α-cristobalite SiO₂(101) surface with 4.9 single silanol groups per nm², O atom (in C2H6AlO3; bonded to 2 O) of the adsorbed product of the step O-AlMe2* + O3 → O-AlMe(CH2-OOOH)* (earlier: AlMe3 monomer binds at O-H and loses Me as CH4), adsorption density 0.61 nm⁻² / HSE06 ΔSCF on r2SCAN+rVV10 geometries (remark: its lab check passed, but had no case like this; the product may have lower forms; less sure, as electrons probably drifted into a level that the hole pulls down) / core-level O 1s binding energy (from the vacuum level of the adsorbate-free surface, calibrated to one measured line) 540.61 eV / core-level O 1s binding-energy shift (relative to the substrate's own line) 2.66 eV
gaseous MoCpMe, name: (cyclopentadienyl)(methyl)molybdenum / B2GP-PLYP-D3(BJ)//ωB97X-D3(BJ) (remark: the singlet is spin-contaminated, so the true gap is probably about twice this) / electronic energy of the singlet relative to the triplet 0.23 eV
Si(100)-(2×1) with two H atoms per dimer, one at each end, reacted hexafluorobutadiene (split into C4F5 (on Si) and F (on Si)), adsorption density 0.85 nm⁻² / r2SCAN on r2SCAN+rVV10 geometries (remark: other products may be lower) / shift of the vacuum level by the adsorbate (relative to the adsorbate-free surface) 0.26 eV
reaction Rh(CH2CHCHCH2)Cp(g) + 9 O2(g) → Rh(s) + 9 CO2(g) + 11/2 H2(g) / ωB97M(2) with measured sublimation enthalpies (remark: the same calculation in ωB97M-V missed its lab check) / reaction enthalpy at 298 K -38.41 eV
gaseous AlH2(OSiMe3)⁻, doublet, anion of: dihydrido(trimethylsiloxo)aluminium / ωB97X-D3(BJ) / Hirshfeld charge on the Al atom -0.03 e / Hirshfeld charge on each lone H on the central Al -0.24 e / Hirshfeld charge on the trimethylsiloxo ligand -0.49 e / Hirshfeld spin population on the Al atom 0.81 / Hirshfeld spin population on each lone H on the central Al 0.06 / Hirshfeld spin population on the trimethylsiloxo ligand 0.08
O vacancy plus 2 F near the a-SiO₂/a-InGaZnO₄ heterointerface, model 2, 6.6 Å from interface 1 on the amorphous InGaZnO₄ side / HISS (remark: one site in one model; shallow levels aren't counted) / stable charge across the gap of amorphous InGaZnO4 0.00 e
dissociation of adsorbed cyclo[CH₂CH₂CH₂CH₂CH₂CH₂CH₂CH] into cyclo[CH₂CH₂CH₂CH₂CH₂CH₂CHCH]* and H* on Cu(111) / RPBE//rev-vdW-DF2 / activation barrier from the adsorbed reactant 0.52 eV
gaseous Mo(C2H4)(CO)5, name: pentacarbonyl(ethylene)molybdenum / binary-encounter-Bethe (BEB) theory on Hartree-Fock orbitals with an ωB97M-V threshold (remark: not checked against measurements; Hartree-Fock's electronic state may differ from DFT's) / peak total electron-impact ionization cross section 22.7 Å² / electron energy at the peak of the ionization cross section 87 eV
gaseous BEtCl2, name: dichloro(ethyl)borane / binary-encounter-Bethe (BEB) theory on Hartree-Fock orbitals with an ωB97M-V threshold (remark: not checked against measurements) / total electron-impact ionization cross section at 100 eV 12.8 Å² / total electron-impact ionization cross section at 200 eV 10.0 Å² / total electron-impact ionization cross section at 500 eV 5.79 Å² / total electron-impact ionization cross section at 1000 eV 3.49 Å²
bixbyite In2O3 (space group Ia-3), interstitial As, charge +3, no free-carrier scattering / PBEsol (partly with r2SCAN force constants) + T-matrix and Boltzmann transport (remark: the same calculation in r2SCAN missed its lab check on dopants that give free carriers; the defect's scattering is probably a little low; rough, as an atom is too loosely held to be harmonic) / threshold defect concentration (lowering the lattice thermal conductivity at 300 K by 10%) 2.9e+18 cm⁻³ / threshold defect concentration (lowering the lattice thermal conductivity at 300 K by 50%) 5.3e+19 cm⁻³
the Σ37 (743)[-111] symmetric tilt grain boundary in CsCl-type IrAl / PBEsol + Landauer transport (remark: the same calculation in r2SCAN missed its lab check on pure metals' clean boundaries; may depend on the cell's size) / specific resistance 6.32 fΩ m² / mean electron reflection probability 67.4 % / Landauer conductance per area 0.1067 ×10¹⁵ S/m²
a free-standing (011) film of 8 cation layers cut from monoclinic (P21/c) ZrO2, with 5 H2O taken up on each face per 38 Å² cell / r2SCAN+rVV10 (remark: this method missed its lab check) / surface energy (mean of both faces, relative to the crystal and free H2O at 0 K) -0.85 J/m² / energy change from the bare film (per H2O taken up, negative if favorable) -1.254 eV
Y₅Si₃H (space group No. 193), DFT-r2SCAN optimised crystal structure / r2SCAN with spin–orbit coupling + Boltzmann transport with a constant relaxation time (remark: the same calculation in r2SCAN missed its lab check on Hall coefficients for a constant mean free path; a lower, magnetic state may exist; the mean Hall coefficient's sign depends on the scattering that is assumed; so anisotropic that a polycrystal's value can lie far from the mean) / ordinary weak-field Hall coefficient at 295 K (negative if electron-like) (field along a) -13.6 ×10⁻¹⁰ m³/C / ordinary weak-field Hall coefficient at 295 K (negative if electron-like) (field along c) 24.7 ×10⁻¹⁰ m³/C / ordinary weak-field Hall coefficient at 295 K (negative if electron-like) (averaged over directions) -0.861 ×10⁻¹⁰ m³/C
amorphous In-Ga-Zn oxide (In:Ga:Zn = 3:1:1), In atom (bonded to 6 O; 3.62 Å from the defect) at an O vacancy holding two H (charge +2; as one H on metal and a hydroxyl; the missing O was bonded to 3 In and 1 Ga; nearest metals Ga at 1.7 Å, In at 2.3 Å, In at 2.6 Å, In at 2.9 Å and In at 3.3 Å) / LAK on r2SCAN geometries (remark: such values missed their lab check, which had only other elements; a learned potential made the glass) / quadrupole coupling C_Q of ¹¹⁵In -142 MHz
a-Si₃N₄ slab terminated by NH₂ (4.3 nm⁻²) and NH (4.3 nm⁻²), reaction [C2H4S2]H* + HfCl4 → [C2H4S2]HfCl3* + HCl at a full inhibitor layer of 1,2-ethanedithiol (bound by ethanedithiol + NH2* → C2H5S2* + NH3; 3.4 per nm²), less one molecule per cell,, cell footprint 1.16 nm² / optB88-vdW//r2SCAN+rVV10 (remark: not checked against measurements; its edge-sharing tetrahedra may be unusually reactive; one patch of a glass that a learned potential made; the reference layer relaxed to a lower form; the slab has a lower form) / reaction energy (from the separated reactants to the adsorbed products) -0.22 eV / reaction energy (from the separated reactants to the separated products) 0.34 eV
gas-phase reaction ZnH(NMe2) → Zn(NMe2) + H / PBE0-D3(BJ) / Zn-H distance to the leaving ligand in the reactant 1.502 Å / total Wiberg-Mayer bond order to the leaving ligand 0.64 / relaxed force constant of the bond that breaks 239 N/m / Bader charge on the leaving ligand in the reactant -0.32 e / electronic dissociation energy to unrelaxed fragments 345 kJ/mol
gaseous MgCp, name: (cyclopentadienyl)magnesium / ωB97M-V//ωB97X-D3(BJ) / Mg 3s share of the orbital emptied by vertical ionization 88 % / share of the orbital emptied by vertical ionization that lies outside the free atoms' occupied shells 7 % / root-mean-square radius of the orbital emptied by vertical ionization 1.9 Å
elementary step *Zn(C₂H₅)₂ + *MoF₅ → *Zn(C₂H₅)₂F + *MoF₄ on the Mo(110) surface / harmonic transition-state theory on RPBE//rev-vdW-DF2 (remark: no saddle, as the path falls straight to the products) / log10 of the forward rate constant in s⁻¹ (200 °C, per site at unit coverages) 8.4 / log10 of the forward rate constant in s⁻¹ (300 °C, per site at unit coverages) 9.1 / log10 of the forward rate constant in s⁻¹ (400 °C, per site at unit coverages) 9.5
dissociative attachment of a free electron to NbF₃Cl₂ (gas phase, products NbF₂Cl₂⁻ and F) / r2SCAN-D4//ωB97X-D3(BJ) (remark: not checked against measurements; a ground state's spin is unsure) / thermochemical threshold energy at 0 K 3.39 eV
aluminium nitride, Cd-on-Al substitution (CdAl), charge -1, atom: Al with 4 N at 1.83 to 1.91 Å, 3.1 Å from the defect / PBEsol ΔSCF on r2SCAN geometries (remark: such values missed their lab check, which had only other elements) / core-level Al 2p binding-energy shift (relative to the perfect crystal) -0.65 eV
a-In–Ga–Zn–O with cation ratio In:Ga:Zn = 2:2:1, O atom (bonded to 2 In and 1 Ga; 3.98 Å from the defect) at interstitial H (charge -1; as a hydroxyl; nearest metals Ga at 2.5 Å, In at 2.7 Å, Ga at 3.2 Å, In at 3.2 Å and Ga at 3.5 Å) / HSE06 on r2SCAN geometries (remark: such values missed their lab check; a learned potential made the glass; it may ionize in a larger cell; metals trap two of the electrons, and in HSE06 such forms are almost never as stable as charge +1; includes a lasting rearrangement of the glass) / quadrupole coupling C_Q of ¹⁷O 5.65 MHz
the gas-phase oxidative addition Ru(C2H5)Cp(CO) + H2O → RuH(C2H5)Cp(OH)(CO) / r2SCAN-D4//ωB97X-D3(BJ) (remark: the same calculation in ωB97M-V missed its lab check on activation energies) / activation enthalpy at 298 K (from separated reactants, singlet path) 71.5 kJ/mol
the gas-phase dissociation BMe2F → BMe2 + F / CCSD(T)//ωB97X-D3(BJ) (remark: not checked against measurements) / bond dissociation energy at 0 K 7.31 eV
surface reaction CHNH_ads → HCN_ads + H_ads on TiN(100), N/Ti termination / rev-vdW-DF2 (remark: this method missed its lab check) / activation barrier from the adsorbed reactant 1.56 eV
CH3 adsorbed on Al-terminated θ-CuAl2(001) precovered with 15.7 Al per nm², 1.46 nm² cell / optB88-vdW//rev-vdW-DF2 (remark: the same calculation in rev-vdW-DF2 missed its lab check on clean surfaces) / adsorption energy (negative if bound) -2.38 eV / change in adsorption energy from the clean surface (positive if weaker) -0.08 eV
fluorinated monoclinic HfO2(-111), with 18.3 F per nm², Si atom (bonded to 3 C and Cl) of intact adsorbed SiMe3Cl, coverage 0.76 per nm² / PBEsol ΔSCF on r2SCAN+rVV10 geometries (remark: its lab check passed, but had no case like this; the surface is metastable, as it has a lower form; a bond of the surface opens) / core-level Si 2p3/2 binding energy (from the vacuum level of the adsorbate-free surface, calibrated to one measured line) 107.96 eV
lone silver adatom on suspended monolayer 1H-WSe₂ with one oxygen dopant replacing an Se atom of the upper face, transition-state structure for through-plane migration across the sheet / r2SCAN+rVV10 / shortest Ag-Se distance 2.53 Å / deformation energy of the sheet 5.67 eV
clean (110) facet of W, reaction SiMe3(NHSiMe3) → SiMe3* + NHSiMe3* (SiMe3(NHSiMe3) = hexamethyldisilazane), cell footprint 1.13 nm² / rev-vdW-DF2//r2SCAN+rVV10 (remark: not checked against measurements) / reaction energy (from the separated reactants to the adsorbed products) -2.14 eV
gaseous ScCl3(NH3)⁻, doublet, anion of: amminetrichloroscandium / ωB97X-D3(BJ) / largest Cl-Sc-N angle 146 degrees
the gas-phase dissociation SiCl(NCO) → SiCl + NCO / CCSD(T)//ωB97X-D3(BJ) (remark: not checked against measurements) / bond dissociation energy at 0 K 4.72 eV
low-density a-InGaZnO₄ (5.24 g/cm³) with interstitial O / HSE06 (relaxed in HSE06) (remark: a learned potential made the glass; not checked against measurements, and a related check on crystals missed) / standard deviation over sites of the transition level (0/-2) 0.19 eV / standard deviation over sites of the transition level (0/-1) 0.25 eV / standard deviation over sites of the transition level above valence band (0/-2) 0.21 eV / standard deviation over sites of the transition level above valence band (0/-1) 0.23 eV / standard deviation over sites of the transition level (-1/-2) 0.30 eV / standard deviation over sites of the transition level above valence band (-1/-2) 0.33 eV
a-In–Ga–Zn–O with cation ratio In:Ga:Zn = 1:3:2, O atom (bonded to 1 In and 3 Zn at 1.95 to 2.10 Å), quenched, defect-free, sample ID 1 / r2SCAN with semicore states (remark: such values missed their lab check; a learned potential made the glass) / quadrupole coupling C_Q of ¹⁷O 3.14 MHz